First-principles data

monoclinic Sr₄PBr₅ [C2/m, monoclinic] was studied in r2SCAN + SOC, where its spin splitting of the valence band equals 0.00 meV, its valence-band spin-splitting constant equals 0.00 eV Å, its spin-orbit-induced spin splitting in the conduction band equals 0.00 meV and its conduction-band spin-splitting coefficient α equals 0.00 eV Å.
orthorhombic Bi₂CrO₆ [Aea2, orthorhombic] was studied in r2SCAN + SOC, where its spin splitting of the valence band equals 0.00 meV, its valence-band spin-splitting constant equals 0.07 eV Å and its spin-orbit-induced spin splitting in the conduction band equals 9 meV.
Within r2SCAN + SOC, Pb2O3 [P21/c] is found to have a spin splitting of the valence band of 0.00 meV, a valence-band spin-splitting constant of 0.00 eV Å, a spin-orbit-induced spin splitting in the conduction band of 0.00 meV and a conduction-band spin-splitting coefficient α of 0.00 eV Å.
Within r2SCAN + SOC, tetragonal Sn₄GeS₅ [I4, tetragonal] is found to have a spin splitting of the valence band of 60 meV, a valence-band spin-splitting constant of 0.70 eV Å and a spin-orbit-induced spin splitting in the conduction band of 140 meV.
orthorhombic NaSr₂AcF₈ [Pmmm, orthorhombic] was studied in r2SCAN + SOC, where its spin splitting of the valence band equals 0.00 meV, its valence-band spin-splitting constant equals 0.00 eV Å, its spin-orbit-induced spin splitting in the conduction band equals 0.00 meV and its conduction-band spin-splitting coefficient α equals 0.00 eV Å.
Within r2SCAN + SOC, rhombohedral TlZn₄Sb₃O₁₂ [R3, rhombohedral] is found to have a spin splitting of the valence band of 0.00 meV and a spin-orbit-induced spin splitting in the conduction band of 0.00 meV.
Within r2SCAN + SOC, orthorhombic Sr₂ZrO₄ [Pbam, orthorhombic] is found to have a spin splitting of the valence band of 0.00 meV, a valence-band spin-splitting constant of 0.00 eV Å, a spin-orbit-induced spin splitting in the conduction band of 0.00 meV and a conduction-band spin-splitting coefficient α of 0.00 eV Å.
Within r2SCAN + SOC, rhombohedral TlAgGa₂Cl₈ [R-3, rhombohedral] is found to have a spin splitting of the valence band of 0.00 meV, a valence-band spin-splitting constant of 0.00 eV Å, a spin-orbit-induced spin splitting in the conduction band of 0.00 meV and a conduction-band spin-splitting coefficient α of 0.00 eV Å.
Within r2SCAN + SOC, orthorhombic C₈H₇N₃S₂ [P2₁2₁2₁, orthorhombic] is found to have a spin splitting of the valence band of 0.00 meV and a spin-orbit-induced spin splitting in the conduction band of 0.00 meV.
SrCaMg2F8 [I-4] was studied in r2SCAN + SOC, where its spin splitting of the valence band equals 0.00 meV and its spin-orbit-induced spin splitting in the conduction band equals 0.00 meV.
PaS3 [P21/m] was studied in r2SCAN + SOC, where its spin splitting of the valence band equals 0.00 meV, its valence-band spin-splitting constant equals 0.00 eV Å, its spin-orbit-induced spin splitting in the conduction band equals 0.00 meV and its conduction-band spin-splitting coefficient α equals 0.00 eV Å.
monoclinic Rb₂AgHCl₆ [P2₁/c, monoclinic] was studied in r2SCAN + SOC, where its spin splitting of the valence band equals 0.00 meV, its valence-band spin-splitting constant equals 0.00 eV Å, its spin-orbit-induced spin splitting in the conduction band equals 0.00 meV and its conduction-band spin-splitting coefficient α equals 0.00 eV Å.
monoclinic Rb₃NaTiO₄ [P2₁/c, monoclinic] was studied in r2SCAN + SOC, where its spin splitting of the valence band equals 0.00 meV, its valence-band spin-splitting constant equals 0.00 eV Å, its spin-orbit-induced spin splitting in the conduction band equals 0.00 meV and its conduction-band spin-splitting coefficient α equals 0.00 eV Å.
Within r2SCAN + SOC, Tl2PtBrCl5 [I4mm] is found to have a spin splitting of the valence band of 4 meV and a spin-orbit-induced spin splitting in the conduction band of 0.00 meV.
Sr3Ga2S6 [C2/c] was studied in r2SCAN + SOC, where its spin splitting of the valence band equals 0.00 meV, its valence-band spin-splitting constant equals 0.00 eV Å, its spin-orbit-induced spin splitting in the conduction band equals 0.00 meV and its conduction-band spin-splitting coefficient α equals 0.00 eV Å.
tetragonal Rb₂SiCl₅F [I4mm, tetragonal] was studied in r2SCAN + SOC, where its spin splitting of the valence band equals 0.00 meV and its spin-orbit-induced spin splitting in the conduction band equals 0.00 meV.
Within r2SCAN + SOC, orthorhombic hafnyl sulfate [Pnma, orthorhombic] is found to have a spin splitting of the valence band of 0.00 meV, a valence-band spin-splitting constant of 0.00 eV Å, a spin-orbit-induced spin splitting in the conduction band of 0.00 meV and a conduction-band spin-splitting coefficient α of 0.00 eV Å.
tetragonal Fr₃BeH₅ [I4/mcm, tetragonal] was studied in r2SCAN + SOC, where its spin splitting of the valence band equals 0.00 meV, its valence-band spin-splitting constant equals 0.00 eV Å, its spin-orbit-induced spin splitting in the conduction band equals 0.00 meV and its conduction-band spin-splitting coefficient α equals 0.00 eV Å.
Within r2SCAN + SOC, Ca2MgCl6 [C2/m] is found to have a spin splitting of the valence band of 0.00 meV, a valence-band spin-splitting constant of 0.00 eV Å, a spin-orbit-induced spin splitting in the conduction band of 0.00 meV and a conduction-band spin-splitting coefficient α of 0.00 eV Å.
rhombohedral hydridosilsesquioxane [R-3, rhombohedral] was studied in r2SCAN + SOC, where its spin splitting of the valence band equals 0.00 meV, its valence-band spin-splitting constant equals 0.00 eV Å, its spin-orbit-induced spin splitting in the conduction band equals 0.00 meV and its conduction-band spin-splitting coefficient α equals 0.00 eV Å.
Within r2SCAN + SOC, rhombohedral Ag₃Bi₃ZrS₈ [R-3m, rhombohedral] is found to have a spin splitting of the valence band of 0.00 meV, a valence-band spin-splitting constant of 0.00 eV Å, a spin-orbit-induced spin splitting in the conduction band of 0.00 meV and a conduction-band spin-splitting coefficient α of 0.00 eV Å.
Within r2SCAN + SOC, tetragonal CsKLi₂Se₂ [P4mm, tetragonal] is found to have a spin splitting of the valence band of 0.00 meV, a spin-orbit-induced spin splitting in the conduction band of 0.00 meV and a conduction-band spin-splitting coefficient α of 0.07 eV Å.
monoclinic magnesium pyrovanadate [C2/m, monoclinic] was studied in r2SCAN + SOC, where its spin splitting of the valence band equals 0.00 meV, its valence-band spin-splitting constant equals 0.00 eV Å, its spin-orbit-induced spin splitting in the conduction band equals 0.00 meV and its conduction-band spin-splitting coefficient α equals 0.00 eV Å.
monoclinic MgGa₂TeS₆ [C2/c, monoclinic] was studied in r2SCAN + SOC, where its spin splitting of the valence band equals 0.00 meV, its valence-band spin-splitting constant equals 0.00 eV Å, its spin-orbit-induced spin splitting in the conduction band equals 0.00 meV and its conduction-band spin-splitting coefficient α equals 0.00 eV Å.